Computed values

* Zn6Cd2S6TeSe (Pm): PBEsol minimum distance from Te to its nearest neighbors 2.545 Å, first-shell Te bond distance (max.) 2.586 Å